Calculated properties

With optB88-vdW+U, we obtain for ordered CoIrSb2Te0.5Se1.5 [P1] (remark: doubtful: it includes the strain energy of another functional's geometry) an energy relative to the composition-weighted average of Ir4Sb4TeSe3 and Co4Sb4TeSe3 in their R3 forms of 2.937 meV per atom.